First-principles data

Calculations on a zinc-for-thallium substitution (Zn(Tl)) in thallium hexafluorosilicate (Fm3̄m) (1 in every 8 substituted) with DFT-PBE yield a total spin magnetic moment of the cell of 1 μ_B and a largest local spin magnetic moment μ_spin of 0.929 μ_B.
Calculations on Cs₄I₈InTl₃ (P3̄m1) with DFT-PBE yield an electron effective mass m* of 0.40 m_e.
With DFT (r2SCAN), we obtain for the (010) surface of TaAsP (C2/m) (6.7 Å film) a work function φ of 4.71 eV.
With DFT (r2SCAN), we obtain for GeNiPd₃Pt₂Si₂ (Pm) an avg. distance from Ge to its 9 NNs of 2.630 Å and an avg. distance from Si to its 9 NNs of 2.496 Å.
Calculations on a neutral Ti interstitial in α-Ti (P63/mmc) (36-atom cell, from the pure elements) with DFT-PBE yield a formation energy of 2.79 eV.
Calculations on the (100) surface of FeMoSi2 (P21) (9.3 Å film) with DFT (r2SCAN) yield a DOS within ~0.2 eV of EF of 0.560 states/eV per atom, a spin polarization near the Fermi level of -9.65 % and a largest local spin magnetic moment μ_spin of 2.221 μ_B.
Calculations on an AgCa₂Si(010) slab (Amm2) (t_film = 7.8 Å) with DFT-PBE yield a surface energy γ of 0.70 J m-2.
Calculations on Cd₂MgS₃TeZn (Pm) with hybrid DFT (HSE06) yield a computed bandgap of 2.17 eV.
With DFT-PBE, we obtain for Co₃Cu₃Sn₂ (Pmm2) (remark: doubtful) a cell volume per atom of 13.9 Å³/atom.
Calculations on the (11-20) surface of Zn2SeTe (P3m1) (6.2 Å film) with DFT-PBEsol yield a mean NN distance of 2.443 Å, a height difference between the highest and lowest nuclei in the film of 4.670 Å and a minimum distance between any two atoms of 2.369 Å.
With LDA+SOC, we obtain for Si₂TaY (Pmc2₁) a DOS within ~0.4 eV of EF of 0.341 states/eV per atom.
Calculations on BO₃PS (P1) with DFT-PBEsol yield a total (electronic + ionic) dielectric constant of 6.1.
With DFT-PBEsol, we obtain for Ge₆PbSi₄Sn (C222) an E_f of 0.11 eV atom⁻¹.
With DFT (LDA), we obtain for a wurtzite boron nitride(112̄0) slab (t_film = 7.7 Å) (remark: doubtful: it includes the strain energy of another functional's geometry) a surface energy γ of 2.74 J m-2.
In experiments on bulk MoN (phase not stated), the band gap is 0 eV (a metal, no gap). With DFT-PBE, we obtain for the (10-10) surface of MoN (P63/mmc) (12.4 Å film) a computed bandgap of 0.00 eV.
With DFT (r2SCAN), we obtain for B substituting for C (next to 2 Nb and 3 Ta) in Ta2NbC3 (P-6m2) (1 in 18) a DOS within ~0.4 eV of EF of 0.398 states/eV per atom.